When an unsupported 8-cation-layer Hf₀.₅Zr₀.₅O₂ (110) slab cleaved from the monoclinic P21/c phase (clean (1×2) slab, Hf planes alternating with Zr planes) is calculated with r2SCAN+rVV10 (remark: not checked against measurements), the effective coordination number in cation layer 7, counted from the surface with the higher vacuum level is 6.5 and the effective coordination number in cation layer 8, counted from the surface with the higher vacuum level is 5.3.

When a substrate-free ZrO₂ film with a thickness of 8 cation layers, cut parallel to the (101) plane of the polar Pca21 crystal (polar c axis, +1.5% in-plane biaxial strain, 1 OH⁻ on the P+ face and 1 H⁺ on the P− face per 38 Å²) is calculated with r2SCAN+rVV10 (remark: not checked against measurements), the eff. coordination no., cation layer 7 from the positive-polarization side is 6.4 and the eff. coordination no., cation layer 8 from the positive-polarization side is 4.9.

When a substrate-free HfO₂ film with a thickness of 8 cation layers, cut parallel to the (101) plane of the polar Pca21 crystal (biaxially strained by -3%, bare surfaces, polar axis [001], surface polarity assigned as cut) is calculated with r2SCAN+rVV10 (remark: not checked against measurements; the film left that phase as it relaxed, and what it became depends on the search), the eff. coordination no., cation layer 7 from the positive-polarization side is 6.3 and the eff. coordination no., cation layer 8 from the positive-polarization side is 4.6.